Simulation summary

HSE06-D3(BJ)//r2SCAN+rVV10 run on HfO₂(1̄11) (monoclinic, hydroxylated, terminal OH 2.3/nm², bridging OH 2.3/nm²), tricarbonyl(trimethylenemethane)ruthenium adsorbed on a full inhibitor layer of (dimethylamino)trimethylsilane (bound by SiMe3(NMe2) + H* → SiC3H9* + C2H7N; 3.1 per nm²), less one molecule per cell,, 1.31 nm² surface unit cell (remark: not checked against measurements; the reference layer relaxed to a lower form) finished: E_ads of the molecule (negative = bound) = -0.61 eV
optB88-vdW//r2SCAN+rVV10 run on bare Ru(0001), tricarbonyl(trimethylenemethane)ruthenium adsorbed on a full inhibitor layer of phenylphosphonic acid (bound by PhPO3H2 → PC6H6O3* + ½ H2; 1.9 per nm²), less one molecule per cell,, 1.57 nm² cell (remark: not checked against measurements) finished: E_ads of the molecule (negative = bound) = -3.21 eV
ωB97M-V//r2SCAN+rVV10 run on amorphous SiO2 with 4.1 OH per nm², dicobalt hexacarbonyl tert-butylacetylene adsorbed on a full inhibitor layer of (dimethylamino)trimethylsilane (bound by SiMe3(NMe2) + H* → SiC3H9* + C2H7N; 2.8 per nm²), less one molecule per cell,, 1.45 nm² cell (remark: not checked against measurements; its electronic state is in doubt; one patch of a glass that a learned potential made; the slab has a lower form) finished: E_ads of the molecule (negative = bound) = -0.94 eV
rev-vdW-DF2//r2SCAN+rVV10 run on pristine TiN(100), MoCl5 adsorbed on a full inhibitor layer of benzoic acid (bound by PhCOOH → C7H5O2* + ½ H2; 5.6 per nm²), less one molecule per cell,, 1.78 nm² surface unit cell (remark: not checked against measurements; the adsorbed precursor is ionized, so this holds only at about one per cell) finished: E_ads of the molecule (negative = bound) = -1.59 eV
r2SCAN+rVV10 run on bare Cu(110) surface, MoCl5 adsorbed on a full inhibitor layer of aniline (bound by aniline → C6H6N* + ½ H2; 3.7 per nm²), less one molecule per cell,, 1.08 nm² surface unit cell (remark: not checked against measurements) finished: E_ads of the molecule (negative = bound) = -3.88 eV
r2SCAN+rVV10 run on bare W(110) surface, tris(cyclopentadienyl)lanthanum adsorbed on a full inhibitor layer of aniline (bound by aniline → C6H6N* + ½ H2; 2.7 per nm²), less one molecule per cell,, 1.48 nm² surface unit cell (remark: not checked against measurements) finished: E_ads of the molecule (negative = bound) = -1.95 eV
ωB97M-V//r2SCAN+rVV10 run on β-Si₃N₄(0001) with Si-H and NH surface densities of 6.0 and 6.0 nm⁻², tricarbonyl(trimethylenemethane)ruthenium adsorbed, 1.50 nm² surface unit cell (remark: not checked against measurements) finished: E_ads of the molecule (negative = bound) = -0.59 eV